1. H_i defect in amorphous In-Ga-Zn oxide, cation ratio In:Ga:Zn = 5:1:3, independent structural model 4 with 168 atoms: HSE06 (relaxed in HSE06) (remark: a learned potential made the glass; the activation energy is too high, to judge by measurements) percolation threshold energy for long-range hopping above the most stable site, charge state +1 1.45 eV
2. interstitial hydrogen in amorphous indium gallium oxide (In:Ga = 2:1), mean across samples: DD-PBE0 (remark: a learned potential made the glass; the activation energy is too high, to judge by measurements) percolation threshold energy for long-range hopping above the most stable site, charge state +1 1.39 eV
3. interstitial hydrogen in amorphous indium zinc oxide (In:Zn = 1:1), mean across samples: r2SCAN (remark: a learned potential made the glass; the activation energy is too high, to judge by measurements) percolation threshold energy for long-range hopping above the most stable site, charge state +1 1.23 eV
4. H_i defect in amorphous In-Ga-Zn oxide, cation ratio In:Ga:Zn = 1:1:2, independent structural model 4 with 162 atoms: HSE06 (remark: a learned potential made the glass; the activation energy is too high, to judge by measurements) percolation threshold energy for long-range hopping above the most stable site, charge state +1 1.55 eV